Simulation summary

crystal & space group & case & functional & remark & result \\
\hline
the gas-phase dissociation Mo(Me-amd)⁺ → Mo + Me-amd⁺ (rearranged) & - & Me-amd: N,N'-dimethylacetamidinato & ωB97M-V//ωB97X-D3(BJ) & not checked against measurements & energy of dissociation at 0 K 5.68 eV \\
zinc-blende GeSi & F-43m & Ag on Si's site & DD-RSH-CAM & - & distance between Ag and its nearest neighbor Ge in the +1 charge state 2.48 Å; off-center displacement of Ag (charge state +1) 0.08 Å; distance between Ag and its nearest neighbor Ge in the 0 charge state 2.45 Å; off-center displacement of Ag (charge state 0) 0.01 Å; distance between Ag and its nearest neighbor Ge in the -1 charge state 2.42 Å; off-center displacement of Ag (charge state -1) 0.02 Å \\
Ba-doped polar orthorhombic HfO$_{2}$ (Pca2₁) with Ba on 3.12% of cation sites and charge-compensating vacancies on 1.56% of O sites & - & (111) film, ε$_{xx}$ = ε$_{yy}$ = 0%, single SQS cell (Hf$_{31}$BaO$_{63}$), lowest unconstrained switching pathway found, 32 f.u. switched & LDA & not checked against measurements & ferroelectric switching energy barrier 50.6 meV per formula unit \\
interstitial hydrogen in amorphous gallium zinc oxide (Ga:Zn = 1:1) & - & N = 162 atoms, sample 2 & HSE06 + transition-state theory with r2SCAN prefactors & a learned potential made the glass; the activation energy is too high, to judge by measurements & trap-limited defect diffusivity at 100 °C as log10(D in cm²/s), E$_{F}$ at the CBM, trapping in charge state -1 -16.6; trap-limited defect diffusivity at 200 °C as log10(D in cm²/s), E$_{F}$ at the CBM, trapping in charge state -1 -13.4; trap-limited defect diffusivity at 300 °C as log10(D in cm²/s), E$_{F}$ at the CBM, trapping in charge state -1 -11.4; trap-limited defect diffusivity at 400 °C as log10(D in cm²/s), E$_{F}$ at the CBM, trapping in charge state -1 -9.9 \\
Mn substituting for Al at the (211) twin boundary in θ-CuAl2 & - & segregant areal density 1.36 nm^-2 & r²SCAN & may include another fault beside the boundary & nearest-neighbor Mn-Al distance (shortest) 2.62 Å; nearest-neighbor Mn-Cu distance (shortest) 2.63 Å; expansion normal to the boundary relative to the clean boundary 0.00 Å; m_Mn, magnetic moment of the Mn solute 3.68 Bohr magnetons \\
the gas-phase reaction MoCl4(NCMe)2 + H2 → MoHCl3(NCMe)2 + HCl & - & NCMe: acetonitrile & CCSD(T)//PBE0-D3(BJ) & not checked against measurements; oxidative addition wasn't searched & enthalpy of activation at 298 K (one step, relative to separated reactants) 132.1 kJ mol⁻¹ \\
bare W(110) & - & reaction HfCp(NMe2)3 → C11H22HfN3* + H* (by C-H scission; HfCp(NMe2)3 = (cyclopentadienyl)tris(dimethylamido)hafnium) at a full inhibitor layer of butanethiol (bound by BuSH → C4H9* + S* + ½ H2; 2.7 per nm²), less one molecule per cell,, 1.48 nm² cell, gas at 10 Pa & transition-state theory on rev-vdW-DF2//r2SCAN+rVV10 & not checked against measurements; an unconfirmed saddle; with estimated vibrations & activation energy of the reaction from the adsorbed state, from the local Arrhenius slope at 250 °C 0.35 eV; lg(k/s⁻¹) for the reaction starting from the adsorbed state, 250 °C 9.8; log10 of the reverse rate constant in s⁻¹ at 250 °C 3.7; log10 of the reaction probability at 250 °C -2.7 \\
a-In–Ga–Zn–O with cation ratio In:Ga:Zn = 3:2:1 & - & Zn atom (bonded to 4 O at 1.94 to 2.03 Å), sample 1, generated by quenching, no defect introduced & HSE06 on r2SCAN geometries & such values missed their lab check; a learned potential made the glass & ⁶⁷Zn quadrupolar coupling constant C_Q 17.9 MHz \\
the reaction SiI* → I* + Si* on Si-terminated CoSi2(111) & - & - & harmonic transition-state theory on optB88-vdW//rev-vdW-DF2 & the same calculation in rev-vdW-DF2 missed its lab check on barriers & lg(k$_{fwd}$/s⁻¹) at 200 °C 9.5; lg(k$_{fwd}$/s⁻¹) at 300 °C 10.1; lg(k$_{fwd}$/s⁻¹) at 400 °C 10.5; log10 of the reverse reaction rate per site in s⁻¹ at unit coverages and 300 °C 8.5 \\
the aqueous conversion of [MnF(OH)(H2O)4] (octahedral, sextet) to [MnF(OH)(H2O)2] (tetrahedral, sextet) & - & balanced by liquid water & PBE0-D3(BJ)/SMD//B3LYP-D4 with no outer waters & not checked against measurements & ΔG⦵ at 25 °C -9.1 kJ mol⁻¹ \\
wurtzite gallium mononitride & P6$_{3}$mc, no. 186 & Sn$_\text{Ga}$–V$_\text{Ga}$ complex, spin magnetic moments of 1 and 0 μB in charge states -1 and -2, respectively & HSE06 & such values missed their lab check & lattice relaxation energy in charge state -1, starting from the relaxed structure of charge state -2 0.55 eV; mean number of phonons emitted (Huang–Rhys factor) on relaxing in charge state -1 from the charge -2 geometry 13; effective phonon energy ħΩ in charge state -1, along the -1/-2 configuration coordinate 37 meV; lattice relaxation energy in charge state -2, starting from the relaxed structure of charge state -1 0.65 eV; mean number of phonons emitted (Huang–Rhys factor) on relaxing in charge state -2 from the charge -1 geometry 14; effective phonon energy ħΩ in charge state -2, along the -1/-2 configuration coordinate 41 meV \\
bare Rh(111) & - & C atom (in C2H5; bonded to 3 H and C; one of 2 alike) of reacted GaEt3 (split into C2H5Ga (on Rh) and 2 × C2H5 (on Rh)), coverage 1.01 per nm² & PBEsol ΔSCF on r2SCAN+rVV10 geometries & its lab check passed, but had no case like this; other products may be lower & C 1s XPS peak position on a Fermi-referenced binding-energy scale calibrated with one measured line 284.19 eV \\
an extra Au atom in amorphous TiSi & - & relaxed from the largest voids, mean over sites & r²SCAN & a learned potential made the glass & Bader effective charge of Au at its stable site, positive for electron loss -1.51 e; volume of the Bader basin of Au at its resting site 21.9 Å³; Au magmom, relaxed site 0.0 Bohr magnetons; nearest-neighbour distance from Au at its equilibrium position 2.39 Å \\
gas-phase protolysis Ir(C2H4)2Cp + HCOOH → Ir(C2H4)2(HCOO) + CpH & - & - & ωB97X-D3(BJ) & - & interatomic distance R(Ir-O) of the newly created bond in the first product 2.15 Å; Mayer bond index for the Ir-O bond formed in the first product 0.79; net atomic charge of Ir in the first product by Hirshfeld partitioning 0.24 e; distance between the newly bonded H and C atoms in the second product 1.11 Å; MBO(H–C) for the new bond in the second product 0.92 \\
4H-SiC & P63mc & Re on Si's site, on the quasi-cubic site of Si, net spin 2 μB at charge +1 and 1 μB at charge 0 & HISS & - & ΔQ (+1/0) 1.19 amu^½ Å; largest atomic displacement between the +1 and 0 charge states 0.07 Å \\
CO adsorbed on a free sheet of graphene & - & coverage 0.77 per nm², intact & r2SCAN+rVV10 & - & Bader charge on the adsorbate (net, positive for electron loss) -0.01 e; adsorbate-induced work-function shift, Δφ 0.02 eV \\
bare ruthenium(0001) & - & (cyclopentadienyl)tris(dimethylamido)hafnium adsorbed on a full inhibitor layer of trichloro(propyl)silane (bound by Si(nPr)Cl3 → SiC3H7Cl* + 2 Cl*; 1.3 per nm²), 10 Pa gas pressure, 1.57 nm² cell & transition-state theory on r2SCAN+rVV10 & not checked against measurements; with estimated vibrations & log10(equilibrium coverage) of the molecularly adsorbed species at 250 °C, as a fraction of sites and with reactions neglected 0.0 \\
cleavage of hydrogen from surface-bound SiH$_{2}$I$_{2}$, with SiHI$_{2}$ and H both staying adsorbed, on TaSi$_{2}$(10$\bar{1}$2) terminated by silicon & - & - & r2SCAN+rVV10//rev-vdW-DF2 & the same calculation in rev-vdW-DF2 missed its lab check; it probably has a faster way to split; no saddle was found on the path & top of the proposed energy profile, referenced to the adsorbed reactant 0.01 eV; top of the proposed energy profile, with the gas-phase reactant as the zero of energy -1.14 eV \\
[Ni(C$_{4}$H$_{4}$O$_{5}$)(H$_{2}$O)$_{5}$] in aqueous solution & - & octahedral, triplet, ligand bound by 1 carboxyl O, protonated at alcohol O; ligand, in any protonation state: L-malate & B3LYP-D4/C-PCM with no outer waters & - & internuclear distance between the most positively charged H and the O bonded to it 0.971 Å; zero-point energy correction 557.6 kJ mol⁻¹; Ni coordination number 6 \\
normal Si-Si bond in the near-interface region of SiO$_{2}$ on (001)-oriented Si (model 2) & - & 0.7 Å into the Si from interface 1, at a site bonded to 1 O + 3 Si, Fermi level at the VBM of Si & r²SCAN & one site in one model; not checked against measurements & E$_{f}$(0) vs. as-built neutral site 0.00 eV \\
formation of the [CrO$_{2}$(O$_{2}$)(OH)]⁻ anion by H⁺ release from aqueous [CrO$_{2}$(O$_{2}$)(H$_{2}$O)] & - & ligand, in any protonation state: peroxide & PBE0-D3(BJ)/SMD//B3LYP-D4 with 12 explicit outer waters & the same calculation in ωB97M-V/SMD missed its lab check; the method's mean absolute error on like measurements is 2.2 log units & ionisation constant pKa at 25 °C 2.0 \\
second transition state in the aqueous cleavage of the Si-H bond of SiH(SiH3)2-H (a cluster model of silicon) by OH⁻ & - & 4 further explicit waters, etchant at 1 mol/L, associative path; at this point: Si-H breaks & B3LYP-D4/C-PCM & - & Si-H bond distance (bond to the leaving group) 2.272 Å; magnitude of the imaginary frequency ν‡ 70 1/cm \\
neutral hydrolysis of the Si–H bond of SiGe in aqueous media (cluster model: Si(GeH$_{3}$)$_{2}$(OH)–H) & - & extra explicit H2O: 3, medium: pure water, mechanism: associative & r2SCAN-D4/SMD//B3LYP-D4 & this method missed its lab check; the change with temperature is unreliable & log10 of the pseudo-first-order Eyring rate constant per bond in s⁻¹ at 80 °C in pure water -0.6; log10 of the pseudo-first-order Eyring rate constant per bond in s⁻¹ at 160 °C in pure water 0.4 \\
Nb(CH$_{3}$NCH$_{2}$)* dissociation to Nb* + CH$_{3}$NCH$_{2}$* over Si-terminated NbSi$_{2}$(10$\bar{1}$2) & - & - & r2SCAN+rVV10//rev-vdW-DF2 & the same calculation in rev-vdW-DF2 missed its lab check; the surface itself rearranges & activation energy (E$_{a}$) relative to the adsorbed reactant state 1.23 eV \\
Si-Si scission by OH⁻(aq) (Si model cluster: SiH$_{2}$(OH)-Si(OH)$_{3}$) & - & extra explicit waters: 3, etchant: 1 M, mechanism: associative & ωB97M-V/SMD//B3LYP-D4 & this method missed its lab check & relative electronic energy of the pre-reactive complex (separated reactants set to zero) -100.6 kJ mol⁻¹; E$_{el}$(TS1) − E$_{el}$(separated reactants) for Si–O bond formation with 2 H transfers -50.2 kJ mol⁻¹; electronic energy of the first intermediate (adduct) relative to the separated reactants -81.5 kJ mol⁻¹; TS2 electronic energy referenced to the free reactants (Si-Si bond-breaking step) -45.1 kJ mol⁻¹; electronic energy change from the isolated reactants to the second intermediate (bond cleaved, center bearing a new group) -79.2 kJ mol⁻¹; electronic energy ΔE of the third TS (transfer of H) measured from the isolated reactants -66.4 kJ mol⁻¹ \\
bare copper(111) & - & H2O adsorbed on a full inhibitor layer of 2,2,6,6-tetramethyl-3,5-heptanedione (enol) (bound by Hthd → C11H19O2* + ½ H2; 1.3 per nm²), in-plane cell area 1.48 nm² & transition-state theory on rev-vdW-DF2//r2SCAN+rVV10 & r2SCAN+rVV10 missed its lab check on layers' densities and losses; includes a rearrangement of the surface & Arrhenius desorption activation energy of the intact molecule at 250 °C 0.59 eV; lg(k$_{des}$/s⁻¹), molecular desorption, T = 150 °C 9.2; lg(k$_{des}$/s⁻¹), molecular desorption, T = 250 °C 10.6; lg(k$_{des}$/s⁻¹), molecular desorption, T = 350 °C 11.5; lg(k$_{des}$/s⁻¹), molecular desorption, T = 450 °C 12.1 \\
hydroxylated α-Al$_{2}$O$_{3}$(0001) (15.3 bridging OH/nm²) & - & C atom (in a molecule with no bond to the surface; bonded to 2 C and N) of intact adsorbed aniline, adsorption density 0.73 nm⁻² & r2SCAN on r2SCAN+rVV10 geometries & - & Bader atomic charge q(C) in the electronic ground state 0.27 e; C Bader charge (core-hole state, incl. hole charge) -0.85 e; adsorbate's uptake of Bader electrons in response to core ionisation (overstates the charge transfer) 0.08 \\
silyl-transfer reaction MoOCl$_{4}$ + SiH$_{2}$Cl$_{2}$ → MoO(SiHCl$_{2}$)Cl$_{3}$ + HCl in the gas phase & - & - & transition-state theory with Eckart tunneling on PW6B95-D3(BJ)//ωB97X-D3(BJ) (ωB97X-V for some structures) & not checked against measurements & base-10 logarithm of the limiting high-pressure rate constant k$_{∞}$ in cm³ molecule⁻¹ s⁻¹ at 100 °C -31.5; base-10 logarithm of the limiting high-pressure rate constant k$_{∞}$ in cm³ molecule⁻¹ s⁻¹ at 200 °C -27.9; base-10 logarithm of the limiting high-pressure rate constant k$_{∞}$ in cm³ molecule⁻¹ s⁻¹ at 300 °C -25.5; base-10 logarithm of the limiting high-pressure rate constant k$_{∞}$ in cm³ molecule⁻¹ s⁻¹ at 400 °C -23.8 \\
SiMe3(NMe2) adsorbed on bare GaAs(110) & - & coverage 0.74 per nm², intact & r2SCAN+rVV10 & this method missed its lab check & E$_{ads}$ (negative for stable adsorption) -1.06 eV \\
amorphous In-Ga-Zn oxide (In:Ga:Zn = 4:1:1) & - & O atom (neighbours In at 2.10 Å (which has 5 O), In at 2.12 Å (5 O), In at 2.12 Å (5 O), In at 2.52 Å (6 O); 2.74 Å from the defect) at an O vacancy (charge +2; the missing O was bonded to 3 In and 1 Zn; nearest metals In at 2.3 Å, In at 2.4 Å, In at 2.4 Å, Zn at 2.7 Å and Ga at 3.6 Å) & r2SCAN ΔSCF & not checked against measurements; a learned potential made the glass; includes a lasting rearrangement of the glass; without the cell's charged background, about 0.2 eV higher per unit of positive charge & O 1s chemical shift in binding energy, referenced to the average of all O sites in the defect-free film 0.19 eV \\
gaseous ReMe & - & name: methylrhenium & r2SCAN-D4//ωB97X-D3(BJ) & - & vertical ionization potential 6.82 eV \\
2×1-reconstructed Si(001) with all other surface sites terminated by Cl & - & reaction Si(SiH3)4(g) → Si(SiH3)3* + SiH3* (dissociative adsorption) at the two atoms of one dimer (bare Si and bare Si), A$_{cell}$ = 2.36 nm² & HSE06-D3(BJ)//r2SCAN+rVV10 with a ωB97M-V cluster correction & r2SCAN+rVV10 missed its lab check on barriers & activation energy from the adsorbed state 1.43 eV; TS energy relative to isolated reactants 0.12 eV; barrier ΔE‡ to the back reaction 2.36 eV; overall energy barrier (largest rise from any state to a subsequent one) 1.43 eV \\